Calculated properties

[DFT (r2SCAN)] monoclinic HfO₂ [P2₁/c], substitutional vanadium on the Hf site, spin-polarized, total moment 2 μB at charge state -1 and 3 μB at charge state -2: ΔQ (-1/-2) = 2.22 amu^½ Å, maximum atomic displacement between charge states -1 and -2 = 0.22 Å